{"compound": "amorphous SiO₂ (4.1 OH/nm²)", "system": "etch step (*O)3Si(OH) + HF(g) + H2O(g) → (*O)2SiF(OH) + *OH + H2O(g) (HF breaking the Si-O back bond, with H2O as the proton's relay), at a site where one Si atom starts bonded to O at 1.60, O at 1.63, O at 1.64, O at 1.64 Å, 1.45 nm² cell", "method": "transition-state theory on HSE06-D3(BJ)//r2SCAN+rVV10", "remark": "r2SCAN+rVV10 missed its lab check on barriers; a higher saddle may lie on the way; one patch of a glass that a learned potential made; one site of one small amorphous model; the products lie above the transition state; the surface is metastable, as it has a lower form", "log10 of the kinetic constant in s⁻¹ for the adsorbed molecule passing over the barrier at 25 °C": -7.8, "log10 of the kinetic constant in s⁻¹ for the adsorbed molecule passing over the barrier at 250 °C": 1.0, "log10 of the kinetic constant in s⁻¹ for the adsorbed molecule passing over the barrier at 600 °C": 5.6}
{"compound": "β-Si3N4(0001) with 6.0 NH2 and 6.0 NH per nm²", "system": "reaction NH2* + aniline → NHPh* + NH3 (surface group's replacement), 1.50 nm² cell", "method": "transition-state theory on HSE06-D3(BJ)//r2SCAN+rVV10 with a ωB97M-V cluster correction", "remark": "not checked against measurements", "base-10 log of the elementary-step rate constant, in s⁻¹, from the adsorbed initial state at 100 °C": -17.1, "base-10 log of the elementary-step rate constant, in s⁻¹, from the adsorbed initial state at 200 °C": -10.9, "base-10 log of the elementary-step rate constant, in s⁻¹, from the adsorbed initial state at 300 °C": -6.8, "base-10 log of the elementary-step rate constant, in s⁻¹, from the adsorbed initial state at 400 °C": -4.0}